First-principles data

## Mo(NH)(PF₃)₂* dissociation to Mo(PF₃)₂* + NH* on β-Mo₂N(001) (Mo/N termination)
optB88-vdW//rev-vdW-DF2 results
remark: the same calculation in rev-vdW-DF2 missed its lab check
activation barrier from the adsorbed reactant: 0.49 eV

## an isolated pair of neutral Te and I atoms, lowest electronic state found, the interaction energy over the bare nuclei's repulsion
scalar-relativistic r²SCAN results
remark: not checked against measurements
screening function (0.8 Å apart): 0.0159
screening function (0.9 Å apart): 0.0115
screening function (1 Å apart): 0.00820
screening function (1.1 Å apart): 0.00593
screening function (1.2 Å apart): 0.00435
screening function (1.3 Å apart): 0.00323

## gaseous GaMe(NMe3), name: methyl(trimethylamine)gallium
PBE0-D3(BJ)//ωB97X-D3(BJ) results
remark: not checked against measurements
vertical ionization energy: 6.73 eV
adiabatic ionization energy: 6.27 eV

## Pb2P3O10 (Cm), r2SCAN structure, axes c < a < b
r²SCAN + Boltzmann transport with a constant mean free path results
remark: not checked against measurements
transverse orbital magnetoresistance Δρ/ρ (averaged over three axes, with field times mean free path at 100 T nm): 1.3 %
transverse orbital magnetoresistance Δρ/ρ (averaged over three axes, with field times mean free path at 1000 T nm): 34 %
longitudinal orbital magnetoresistance Δρ/ρ (averaged over three axes, with field times mean free path at 100 T nm): 0.45 %
longitudinal orbital magnetoresistance Δρ/ρ (averaged over three axes, with field times mean free path at 1000 T nm): 14 %